First-principles data

Task: estimate the HSE06-D3(BJ)//r2SCAN+rVV10 result for the etch step (*O)SiF2(CH3) + HF(g) → *OH + SiF3(CH3)(g) (HF breaking the last Si-O back bond) on α-cristobalite SiO2(101) at a single-silanol coverage of 4.9 groups/nm² (1.63 nm² surface cell).
Answer: calculated gap between the highest occupied and lowest unoccupied levels of the thin slab before reaction, including surface states 7.76 eV, energy of the highest occupied state of the initial slab, referenced to vacuum -9.04 eV, lowest unoccupied level of the slab relative to the vacuum level before reaction -1.28 eV, calculated E_gap (thin slab, incl. surface states, TS) 7.79 eV, calculated band gap Eg of the thin slab after reaction (surface states included, any gas-phase product removed) 7.75 eV and vacuum-referenced energy of the slab's highest occupied state after reaction and desorption of any volatile product -9.19 eV

Task: estimate the HSE06-D3(BJ)//r2SCAN+rVV10 result for the etch step *YF2 + HF(g) → *YF2-F + H (on 1 O) (HF splitting its H-F bond) on fluorinated (111) surface of bixbyite Y2O3 bearing 3.1 bridging fluorine atoms per square nanometer (1.94 nm² surface cell).
Answer: calculated gap between the highest occupied and lowest unoccupied levels of the thin slab before reaction, including surface states 5.15 eV, energy of the highest occupied state of the initial slab, referenced to vacuum -6.79 eV and lowest unoccupied level of the slab relative to the vacuum level before reaction -1.63 eV

Task: estimate the r2SCAN+rVV10 result for the reaction AsH2C(CH3)3(g) + Cl* → AsHC(CH3)3* + HCl(g) (exchange with a surface group; the molecule's H atom bonds to the surface group's Cl atom, and the rest of the molecule stays on the surface) at a surface Ga atom on otherwise clean GaP(110) (a neighbouring P bears H, 1.25 nm² cell) (remark: its k-points omit Γ, so the gap may be too wide).
Answer: calculated gap between the highest occupied and lowest unoccupied levels of the unreacted thin slab (surface states included) 1.91 eV and calculated band gap of the thin slab after the reaction step (surface states included, any gas-phase product removed) 1.58 eV

Q: What does r2SCAN+rVV10 give for the etch step (*Si)2(*SiH)SiH + H(g) → (*Si)2SiH2 + *SiH (H• breaking the Si-Si dimer bond; doped with P; P in place of a subsurface Si, two bonds from the site) on H/Si(100)-(2×1) with H-Si-Si-H dimers (1.18 nm² surface cell) (remark: a state is metallic, and so sensitive to the k-mesh; its k-points omit Γ, so the gap may be too wide)?
A: The calculated gap between the highest occupied and lowest unoccupied levels of the thin slab before reaction, including surface states is 0.00 eV.

Task: estimate the r2SCAN+rVV10 result for the etch step *AsH2 + *AsH → *As + AsH3(g) (AsH3 forming from AsH2 and a neighbouring AsH; once the site has reacted with 3 HCl) on clean In0.5Ga0.5As(110) surface (1.46 nm² surface cell) (remark: its k-points omit Γ, so the gap may be too wide; the alloy is an ordered stand-in; the initial surface may have a lower form).
Answer: calculated gap between the highest occupied and lowest unoccupied levels of the thin slab before reaction, including surface states 1.34 eV

Task: estimate the HSE06-D3(BJ)//r2SCAN+rVV10 result for the etch step (*C)3CH + HF(g) → (*C)3CF + H2(g) (HF replacing H) on H-covered diamond(111) at 1 monolayer (H : top C = 1:1) (0.88 nm² surface cell) (remark: its k-points omit Γ, so the gap may be too wide).
Answer: calculated gap between the highest occupied and lowest unoccupied levels of the thin slab before reaction, including surface states 3.73 eV, energy of the highest occupied state of the initial slab, referenced to vacuum -4.41 eV, lowest unoccupied level of the slab relative to the vacuum level before reaction -0.68 eV, calculated E_gap (thin slab, incl. surface states, TS) 2.15 eV, calculated band gap Eg of the thin slab after reaction (surface states included, any gas-phase product removed) 3.82 eV and vacuum-referenced energy of the slab's highest occupied state after reaction and desorption of any volatile product -4.75 eV

Q: What does r2SCAN+rVV10 give for the etch step (*Ge)2(*SiH)Ge• + CH3Cl(g) → (*Ge)2(*SiH)GeCl + CH3(g) (the dangling bond taking Cl from CH3Cl) on hydrogen-passivated Si0.5Ge0.5(100)-2×1 surface with a single H bonded to every dimer atom (1.22 nm² surface cell) (remark: its k-points omit Γ, so the gap may be too wide; one random arrangement of the alloy)?
A: The calculated gap between the highest occupied and lowest unoccupied levels of the thin slab before reaction, including surface states is 0.89 eV, the calculated E_gap (thin slab, incl. surface states, TS) is 1.06 eV and the calculated band gap Eg of the thin slab after reaction (surface states included, any gas-phase product removed) is 1.66 eV.

Task: estimate the HSE06-D3(BJ)//r2SCAN+rVV10 result for the reaction O-H* + SnMe(NMe2)3 → O-SnMe(NMe2)2* + HNMe2 (first ligand exchange) on hydroxylated α-Al2O3(0001) surface with 15.3 nm⁻² of bridging OH (1.37 nm² supercell).
Answer: calculated gap between the highest occupied and lowest unoccupied levels of the unreacted thin slab (surface states included) 5.60 eV, energy of the slab's highest occupied state with respect to vacuum prior to reaction -6.36 eV, slab LUMO energy relative to vacuum before the reaction step -0.76 eV and calculated energy gap of the thin slab including surface states at the reaction's saddle point 4.00 eV

Task: estimate the HSE06-D3(BJ)//r2SCAN+rVV10 result for the etch step (*As)(*Br)GaBr2 → the surface without it + GaBr3(g) (GaBr3 leaving; once the site has reacted with 3 Br2) on clean GaAs(110) surface (1.35 nm² surface cell) (remark: its k-points omit Γ, so the gap may be too wide).
Answer: calculated gap between the highest occupied and lowest unoccupied levels of the thin slab before reaction, including surface states 1.95 eV, energy of the highest occupied state of the initial slab, referenced to vacuum -6.42 eV, lowest unoccupied level of the slab relative to the vacuum level before reaction -4.48 eV, calculated band gap Eg of the thin slab after reaction (surface states included, any gas-phase product removed) 1.94 eV, vacuum-referenced energy of the slab's highest occupied state after reaction and desorption of any volatile product -5.92 eV and lowest unoccupied orbital energy ε_LUMO of the slab relative to E_vac (post-step, any volatile product removed) -3.98 eV

Task: estimate the HSE06-D3(BJ)//r2SCAN+rVV10 result for the reaction O-H* + O-GaMe2* → (O)2GaMe* + CH4 (later ligand exchange; following O-H* + GaMe3 → O-GaMe2* + CH4; the grafted Ga is bonded to one O and one OH of the surface) on hydroxylated monoclinic HfO2(-111), with 2.3 terminal OH and 2.3 bridging OH per nm² (1.31 nm² cell).
Answer: calculated gap between the highest occupied and lowest unoccupied levels of the unreacted thin slab (surface states included) 5.44 eV, energy of the slab's highest occupied state with respect to vacuum prior to reaction -7.17 eV, slab LUMO energy relative to vacuum before the reaction step -1.73 eV, calculated energy gap of the thin slab including surface states at the reaction's saddle point 5.21 eV, calculated band gap of the thin slab after the reaction step (surface states included, any gas-phase product removed) 5.51 eV and vacuum-referenced highest occupied level of the reacted slab once any volatile product has desorbed -7.12 eV

Q: What does HSE06-D3(BJ)//r2SCAN+rVV10 give for the etch step SF6(g) → F (on 1 Si) + SF5 (near the surface, with no covalent bond to it), with the surface's N-Si and N-Si parted (SF6 breaking its S-F bond) on pristine β-Si3N4(10-10) (1.32 nm² surface cell)?
A: The calculated gap between the highest occupied and lowest unoccupied levels of the thin slab before reaction, including surface states is 2.74 eV, the energy of the highest occupied state of the initial slab, referenced to vacuum is -5.70 eV, the lowest unoccupied level of the slab relative to the vacuum level before reaction is -2.96 eV and the calculated Eg of the thin slab with adsorbed products, surface states included is 1.27 eV.

Task: estimate the HSE06-D3(BJ)//r2SCAN+rVV10 result for the etch step *InF + *O + HF(g) + HF(g) → *InF-F + *O-H + HF(g) (HF splitting its H-F bond over InF and O, with a second HF as the proton's relay) on fluorinated bixbyite In2O3(111), with 3.4 bridging F per nm² (at a site with one In that starts bonded to O at 2.15, O at 2.16, O at 2.20, O at 2.25, O at 2.27 and F at 2.28 Å, 1.78 nm² cell).
Answer: calculated gap between the highest occupied and lowest unoccupied levels of the thin slab before reaction, including surface states 2.70 eV, energy of the highest occupied state of the initial slab, referenced to vacuum -7.98 eV, lowest unoccupied level of the slab relative to the vacuum level before reaction -5.27 eV, calculated band gap Eg of the thin slab after reaction (surface states included, any gas-phase product removed) 2.73 eV, vacuum-referenced energy of the slab's highest occupied state after reaction and desorption of any volatile product -8.14 eV and lowest unoccupied orbital energy ε_LUMO of the slab relative to E_vac (post-step, any volatile product removed) -5.42 eV

Task: estimate the HSE06-D3(BJ)//r2SCAN+rVV10 result for the etch step *Ta + *OH + HF(g) → *Ta-F + H2O(g) (HF turning OH into H2O) on OH-functionalized amorphous Ta2O5 at 4.7 OH/nm² (one Ta whose initial Ta–O distances are 1.90, 1.90, 1.90, 2.04, 2.09, 2.10 Å, in a 1.27 nm² cell) (remark: one patch of a glass that a learned potential made; the saddle covers only a later part of the step; the surface is metastable, as it has a lower form).
Answer: calculated E_gap (thin slab, incl. surface states, TS) 4.78 eV

Task: estimate the HSE06-D3(BJ)//r2SCAN+rVV10 result for a neutral As atom on N's site in H-covered AlN(0001)-2×2 with N adatoms (1.00 nm² supercell) (remark: includes a rearrangement of the surface; its k-points omit Γ, so the gap may be too wide).
Answer: calculated gap of the thin slab with its surface states (with As in an adatom's place) 4.06 eV, highest occupied level of the slab (with As in an adatom's place, relative to vacuum) -6.12 eV, lowest unoccupied level of the slab (with As in an adatom's place, relative to vacuum) -2.05 eV, calculated Eg of the slab (surface states included) with As in layer 2 4.76 eV, HOMO energy of the slab with As in the second atomic layer vs. vacuum -6.40 eV and slab LUMO energy with As in the second atomic layer, vacuum-referenced -1.64 eV

Task: estimate the HSE06-D3(BJ)//r2SCAN+rVV10 result for a neutral Al atom on Si's site in H-covered Si(001)-2×1, strained by −3.0% in its plane (2.22 nm² cell) (remark: its electronic state is in doubt; its k-points omit Γ, so the gap may be too wide).
Answer: calculated slab band gap with Al in the top atomic layer 0.46 eV, highest occupied level of the slab with Al in the top atomic layer, relative to vacuum -5.24 eV, lowest unoccupied level of the slab with Al in the top atomic layer, relative to vacuum -4.79 eV, calculated gap of the thin slab with its surface states (with Al in the third atomic layer (between the dimer rows)) 0.32 eV, highest occupied level of the slab (with Al in the third atomic layer (between the dimer rows), relative to vacuum) -5.17 eV and lowest unoccupied level of the slab (with Al in the third atomic layer (between the dimer rows), relative to vacuum) -4.86 eV

Task: estimate the HSE06-D3(BJ)//r2SCAN+rVV10 result for the reaction Sb(CH3)3(g) → Sb(CH3)2* + CH3* (dissociative adsorption; Sb(CH3)2 goes to the As atom and CH3 to the Al atom) at two bonded surface atoms (bare Al and bare As) on bare AlAs(110) (1.36 nm² supercell) (remark: its k-points omit Γ, so the gap may be too wide).
Answer: calculated gap between the highest occupied and lowest unoccupied levels of the unreacted thin slab (surface states included) 2.20 eV, energy of the slab's highest occupied state with respect to vacuum prior to reaction -6.00 eV, slab LUMO energy relative to vacuum before the reaction step -3.81 eV, calculated energy gap of the thin slab including surface states at the reaction's saddle point 1.74 eV and calculated thin-slab Eg including surface states in the adsorbed-product state 2.23 eV

Task: estimate the HSE06-D3(BJ)//r2SCAN+rVV10 result for the reaction SiH2Cl2(g) + H* → SiH2Cl* + HCl(g) (exchange with a surface group; the molecule's Si atom gives one of its own H atoms to the leaving group, and takes the surface's) at a surface Al atom on H-covered AlN(0001) (H on three top atoms in four, 1.00 nm² cell) (remark: its k-points omit Γ, so the gap may be too wide).
Answer: calculated gap between the highest occupied and lowest unoccupied levels of the unreacted thin slab (surface states included) 4.84 eV, energy of the slab's highest occupied state with respect to vacuum prior to reaction -8.65 eV and slab LUMO energy relative to vacuum before the reaction step -3.81 eV

Task: estimate the HSE06-D3(BJ)//r2SCAN+rVV10 result for the etch step (*N)(*O)2SiF + HF(g) + NH3(g) → (*N)(*O)SiF2 + *OH + NH3(g) (HF breaking the Si-O back bond, with NH3 as the proton's relay) on amorphous Si2N2O with 1.7 NH2, 3.4 OH and 3.4 NH per nm² (at the Si that starts bonded to F at 1.59, O at 1.62, O at 1.62 and N at 1.70 Å, whose 1.62 Å bond breaks, 1.18 nm² cell) (remark: one patch of a glass that a learned potential made; one site of one small amorphous model; the saddle covers only a later part of the step; the surface is metastable, as it has a lower form).
Answer: calculated E_gap (thin slab, incl. surface states, TS) 5.30 eV

Task: estimate the HSE06-D3(BJ)//r2SCAN+rVV10 result for the etch step *OH + *OH → *O + H2O(g) (H2O forming from OH and a neighbouring OH; once the site has reacted with 2 HF) on pristine β-Ga2O3(010) (1.37 nm² surface cell) (remark: the surface is metastable, as it has a lower form).
Answer: calculated band gap Eg of the thin slab after reaction (surface states included, any gas-phase product removed) 2.99 eV, vacuum-referenced energy of the slab's highest occupied state after reaction and desorption of any volatile product -7.81 eV and lowest unoccupied orbital energy ε_LUMO of the slab relative to E_vac (post-step, any volatile product removed) -4.82 eV

Task: estimate the HSE06-D3(BJ)//r2SCAN+rVV10 result for the etch step (*Ge)2GeF2 + H2O(g) → (*Ge)GeF2(OH) + *GeH (H2O breaking the Ge-Ge back bond; once the site has reacted with 1 HF) on H-Ge(111) surface with each top Ge atom singly terminated (1.25 nm² surface cell) (remark: its k-points omit Γ, so the gap may be too wide).
Answer: calculated gap between the highest occupied and lowest unoccupied levels of the thin slab before reaction, including surface states 1.89 eV, energy of the highest occupied state of the initial slab, referenced to vacuum -5.38 eV, lowest unoccupied level of the slab relative to the vacuum level before reaction -3.49 eV, calculated E_gap (thin slab, incl. surface states, TS) 1.79 eV and calculated Eg of the thin slab with adsorbed products, surface states included 1.88 eV

Task: estimate the HSE06-D3(BJ)//r2SCAN+rVV10 result for a neutral Y atom on Al's site in clean AlN(0001)-2×2 with Al adatoms (1.00 nm² cell) (remark: includes a rearrangement of the surface; its k-points omit Γ, so the gap may be too wide).
Answer: calculated gap of the thin slab with its surface states (with Y in the top atomic layer (a threefold site)) 1.97 eV, highest occupied level of the slab (with Y in the top atomic layer (a threefold site), relative to vacuum) -4.54 eV, lowest unoccupied level of the slab (with Y in the top atomic layer (a threefold site), relative to vacuum) -2.57 eV, calculated gap of the thin slab with its surface states (with Y in the third atomic layer) 1.72 eV, highest occupied level of the slab (with Y in the third atomic layer, relative to vacuum) -4.52 eV and lowest unoccupied level of the slab (with Y in the third atomic layer, relative to vacuum) -2.79 eV

Task: estimate the HSE06-D3(BJ)//r2SCAN+rVV10 result for the etch step COF2(g) → COF (on 1 Mg and 1 O) + F (on 2 Mg), with the surface's Mg-O parted (COF2 breaking its C-F bond) on clean MgO(100) surface (1.41 nm² surface cell).
Answer: calculated gap between the highest occupied and lowest unoccupied levels of the thin slab before reaction, including surface states 4.86 eV, energy of the highest occupied state of the initial slab, referenced to vacuum -6.12 eV and lowest unoccupied level of the slab relative to the vacuum level before reaction -1.26 eV